Simulation summary

Formula & Case & Theory & Remark & Result \\
\hline
amorphous SiO$_{2}$ surface with 4.1 OH groups per nm² & band of the antisymmetric N-C stretch of CH3 bonded to N (mixed with the rock of CH3 bonded to N; one mode per cell) at the reacting site before the step O-H* + O-Hf(C5H5)(NMe2)2* → (O)2Hf(C5H5)(NMe2)* + HNMe2 (earlier: HfCp(NMe2)3 binds at O-H and loses NMe2 as HNMe2), A$_{cell}$ = 1.5 nm² & rev-vdW-DF2 & such values missed their lab check in r2SCAN+rVV10; one small patch, and a learned potential made the glass & harmonic frequency ω 1135 1/cm \\
otherwise H-covered Ge(110) & band of the antisymmetric C-H stretch of CH3 bonded to Si (2 modes per cell) at the reacting site after the step SiH3CH3(g) → SiH2CH3* + H* (at two bonded surface atoms (bare Ge and bare Ge)), 1.4 nm² cell & rev-vdW-DF2 & the product may have lower forms & intensity-weighted mean harmonic frequency 3018 1/cm \\
β-phase Si$_{3}$N$_{4}$ (10-10) surface with areal densities of 4.5 NH$_{2}$/nm² and 4.5 NH/nm² & band of the N-H stretch of NH bonded to two Si (6 modes per cell), A$_{cell}$ = 1.3 nm² & HSE06-D3(BJ) & such values missed their lab check in r2SCAN+rVV10 & intensity-weighted mean harmonic frequency 3573 1/cm \\
gaseous IrS2⁺ & singlet, rearranged, cation of: iridium disulfide & ωB97X-D3(BJ) & a ground state's spin is unsure & harm. freq. (mode 1/3, ascending) 276 1/cm; harm. freq. (mode 2/3, ascending) 313 1/cm; harm. freq. (mode 3/3, ascending) 658 1/cm \\